DFT results

GaF3 (01-12) facet at its site of sixfold coordination, vacancy left by removing a top Ga atom (originally bonded to 6 F) and 3 F, 2.01 nm² supercell
functional: r2SCAN+rVV10
remark: not checked against measurements
change in energy once the other metal atoms can change sites: -0.97 eV

bare Cu2O(111), vacancy left by removing a top Cu atom (originally bonded to 1 O) and putting 1 H in its place, 1.24 nm² cell
functional: r2SCAN+rVV10
remark: not checked against measurements; its electronic state is in doubt
change in energy once the other metal atoms can change sites: -0.21 eV

(110) surface of MgF2, vacancy left by removing a top Mg atom (originally bonded to 5 F) and 2 F, 1.58 nm² supercell
functional: rev-vdW-DF2//r2SCAN+rVV10
remark: not checked against measurements
change in energy once the other metal atoms can change sites: -1.00 eV

α-AlF3(01-12) at its fivefold site, vacancy left by removing a top Al atom (originally bonded to 5 F) and 3 F, 1.92 nm² cell
functional: r2SCAN+rVV10
remark: not checked against measurements
change in energy once the other metal atoms can change sites: -0.37 eV